DFT results

Within HSE03, neutral Se on the Mo site in cubic MoCu3Se4 (space group P-43m, #215) (supercell size: 32 atoms) is found to have a density of states within about 0.4 eV of the Fermi energy of 0.566 states/eV per atom.
Within SevenNet-0 (machine-learned potential), hexagonal La3IrNi2Zn3 (space group P-62m, #189) is found to have a C44 of 24.33 GPa, a νH of 0.392, a longitudinal acoustic velocity (polycrystalline average) of 3.494 km s⁻¹, an aggregate shear-wave velocity VS of 1.472 km s⁻¹ and a Debye temperature from elastic wave velocities of 182.1 K.
the (001) orthorhombic MoNiB2 surface (space group Pnma, #62) (8.9 Å thick) was studied in MACE-MPA-0 (machine-learned potential), where its specific surface energy equals 2.60 J/m².
A neutral Sn-site vacancy (next to 6 Se) in trigonal SnGe2SSe2 (space group P3m1, #156) (relative to the pure elements, supercell of 36 atoms) was studied in MACE-MPA-0 (machine-learned potential), where its ΔEf equals 0.32 eV.